Calculations on Ba3CdO4 (Cmmm) with r2SCAN meta-GGA yield a formation energy from the elements of -2.29 eV/atom.
Calculations on Mg3HgS4 (P-43m) with rSCAN (remark: doubtful: it includes the strain energy of another functional's geometry) yield a formation energy from the elements of -1.32 eV/atom.
With DFT (PBEsol), we obtain for BeCu2 (I4/mmm) a formation energy from the elements of -0.08 eV/atom.
Calculations on Zr2VMo3N6 (P312) with optB86b-vdW yield a formation energy from the elements of -1.03 eV/atom.
Calculations on Ba2AlIn3O8 (P3) with PBEsol+D3(BJ) yield a formation energy from the elements of -2.15 eV/atom.
Calculations on CdBeSSe (Pmn21) with DFT (PBEsol) yield a formation energy from the elements of -0.71 eV/atom.
With rev-vdW-DF2, we obtain for NbTa2Mo (Fm-3m) a formation energy from the elements of -0.08 eV/atom.
Calculations on LiZrSe2 (P-3m1) with HSE06 hybrid DFT yield a formation energy from the elements of -1.52 eV/atom.
With HSE06 hybrid DFT, we obtain for TiRhCuSi2 (I-4m2) (remark: doubtful: it includes the strain energy of another functional's geometry) a formation energy from the elements of -0.63 eV/atom.
With BEEF-vdW, we obtain for InAlO3 (C2/m) a formation energy from the elements of -2.27 eV/atom.
With r²SCAN+D3(BJ)-ATM, we obtain for Nb8TeSe3 (I4mm) a formation energy from the elements of -0.56 eV/atom.
With optB88-vdW, we obtain for TaNbWRu (P4mm) a formation energy from the elements of -0.25 eV/atom.